stannite-type Cu2ZnGeSe4 / r2SCAN / electron-phonon coupling λ with 0.1 holes per atom in r2SCAN: 0.28 / logarithmic mean energy of the phonons that couple with 0.1 holes per atom in r2SCAN: 11.8 meV / superconducting temperature by anisotropic theory with 0.1 holes per atom in r2SCAN: 0.0 K / superconducting temperature with 0.1 holes per atom in r2SCAN: 0.0 K
Ag2BeSnS4 (space group I-42m, No. 121) / r2SCAN / electron-phonon coupling λ with 0.1 holes per atom in r2SCAN: 0.34 / logarithmic mean energy of the phonons that couple with 0.1 holes per atom in r2SCAN: 12.4 meV / superconducting temperature by anisotropic theory with 0.1 holes per atom in r2SCAN: 0.2 K / superconducting temperature with 0.1 holes per atom in r2SCAN: 0.1 K